Computed values

Sc on Al's site in Al8SbAs7 (F-43m) (an ordered alloy, on the 16e site with 4 As neighbours at a mean 2.48 Å) was studied in HSE06 hybrid DFT, where its dNN(Sc–As) at q = 0 equals 2.61 angstrom and its off-center displacement of Sc (charge state 0) equals 0.04 angstrom.